Computed values

Task: estimate the r²SCAN molecular dynamics result for the recoil ejection of N from the surface of initially bare cubic TaN(100), then modified (added O: 5.2 per nm²) (kick along the outward normal to the N atom, which has 3 N-Ta bonds to the surface and lies 0.81 Å below the highest atom, 0.77 nm² cell at 0 K) (remark: not checked against measurements; r2SCAN probably overstates the slab's magnetism; a weaker kick sends it skimming sideways, and might free it in the end).
Answer: recoil ejection threshold 9.88 eV and ratio of threshold recoil energy to frozen-atom removal energy 1.23

Q: What does r²SCAN molecular dynamics give for the recoil ejection of F from the surface of initially bare α-Al2O3(0001), then modified (added HF: 0.7 per nm²) (kick along the outward normal to the F atom, which has 1 F-Al bond to the surface and is outermost, 1.37 nm² cell at 0 K) (remark: not checked against measurements; the fragment may still share charge with the slab where its flight was stopped)?
A: The recoil ejection threshold is 8.06 eV and the ratio of threshold recoil energy to frozen-atom removal energy is 1.10.

Task: estimate the r²SCAN molecular dynamics result for the recoil ejection of Si from the surface of Si(100)-(2×1):Cl with one Cl per dimer Si atom (kick along the outward normal to the Si atom, which has 4 Si-Si bonds to the surface and lies 3.15 Å below the highest atom, 1.18 nm² cell at 0 K) (remark: this method missed its lab check on differences between elements' cohesive energies; it passes close to another atom).
Answer: recoil ejection threshold 13.1 eV and ratio of threshold recoil energy to frozen-atom removal energy 1.47

Q: What does r²SCAN molecular dynamics give for the recoil ejection of Cl from the surface of molybdenum (110) (clean starting surface, added chlorine coverage 4.8 nm⁻²) (kick along the outward normal to the Cl atom, which has 3 Cl-Mo bonds to the surface and lies 0.01 Å below the highest atom, 0.84 nm² cell at 0 K) (remark: this method missed its lab check on differences between elements' cohesive energies; the fragment may still share charge with the slab where its flight was stopped)?
A: The recoil ejection threshold is 4.60 eV and the ratio of threshold recoil energy to frozen-atom removal energy is 1.03.

Q: What does r²SCAN molecular dynamics give for the recoil ejection of O from the surface of fluorinated C-type In2O3(111) with 3.4 bridging F per nm² (kick 25° from the outward normal at a random open azimuth to the O atom, which has 3 O-In bonds to the surface and lies 0.63 Å below the highest atom, 1.78 nm² cell at 0 K) (remark: not checked against measurements)?
A: The recoil ejection threshold is 7.51 eV and the ratio of threshold recoil energy to frozen-atom removal energy is 1.20.

Q: What does r²SCAN molecular dynamics give for the recoil ejection of GaCl from the surface of OH-bearing amorphous InGaZnO4 in reconstructed form, with OH exchanged for Cl at 5.2 per nm² (kick along the outward normal to the group GaCl as a whole with ligands that it shared with its neighbours, which has 3 Ga-O and 1 Cl-In bonds to the surface and whose Ga lies 3.27 Å below the highest atom, 1.16 nm² cell at 0 K) (remark: not checked against measurements; a learned potential made the glass; the threshold for a recoil of one of its atoms alone could be quite different)?
A: The recoil ejection threshold is 15.1 eV and the ratio of threshold recoil energy to frozen-atom removal energy is 1.75.